Calculated properties

Compound, System, Functional, Remark, net Bader charge of the zinc atom under attack [e], Bader charge on the leaving O atom [e]
glassy InGaZnO4, "reaction Zn-O + H2 → Zn-H + H-O of one molecule with one Zn-O bond, at one 1.97 Å bond picked for a low transition state, with the attacked Zn bonded to 4 O, and the leaving O to 2 Zn and 2 In at angles of 84°, 113° and 166° to the bond, before the molecule comes", r2SCAN+rVV10, a learned potential made the glass, 1.29, -1.28
glassy ZnSnO3, "reaction Zn-O + NH3 → Zn-NH2 + H-O of one molecule with one Zn-O bond, at one 1.92 Å bond picked for a low transition state, with the attacked Zn bonded to 4 O, and the leaving O to 2 Zn and 1 Sn at angles of 123° and 125° to the bond, before the molecule comes", r2SCAN+rVV10, a learned potential made the glass, 1.29, -1.28